Computed values

A surface Pt atom (bonded to 9 Pt, and to Ga of the adsorbate; 0.1 Å above the adsorbate-free surface's top heavy atom; one of 3 alike) beside reacted GaMe3 (split into CH3Ga (on Pt) and 2 × CH3 (on Pt)) on clean Pt(111) (at a coverage of 0.94/nm²) was studied in r2SCAN ΔSCF on r2SCAN+rVV10 geometries (remark: its lab check passed, but had no case like this; other products may be lower), where its Pt 4f7/2 binding energy (referenced to the Fermi level, calibrated to one measured line) equals 71.08 eV, its EB(Pt 4f7/2) − EB(substrate Pt 4f7/2) equals 0.01 eV, its ΔBE_initial(Pt 4f7/2) vs. substrate peak equals -0.29 eV and its ΔBE_final(Pt 4f7/2) vs. substrate peak equals 0.30 eV.